{"compound": "silicon (Si)", "system": "tellurium–oxygen defect pair (Te_Si–Oᵢ), charge +1, spin 1/2, about Cs symmetry, nucleus: Si with 4 Si at 2.35 to 2.36 Å, 5.78 Å from the atom with the most spin, mean of 2 alike", "method": "DD-PBE0 on HSE06 geometries", "remark": "probably depends on the cell's size; the isotropic part lacks core polarization", "isotropic ²⁹Si hyperfine coupling a [MHz]": -22.8, "axial ²⁹Si hyperfine coupling b (A∥ = a + 2b) [MHz]": -0.35}
{"compound": "4H-SiC", "space_group": "P63mc", "system": "Al on Si's site next to Be on Si's site, 4H polytype, charge 0, spin 1/2, on the hexagonal site of Si and the quasi-cubic site of Si, about Cs symmetry, nucleus: Si with 4 C at 1.87 to 1.90 Å, 1.87 Å from the atom with the most spin, mean of 2 alike, the lower in isotropic coupling's size of 2 such", "method": "DD-PBE0 on HSE06 geometries", "remark": "the ground state is unsure; may be spin-contaminated; the isotropic part lacks core polarization", "isotropic ²⁹Si hyperfine coupling a [MHz]": 13.8, "axial ²⁹Si hyperfine coupling b (A∥ = a + 2b) [MHz]": -1.58}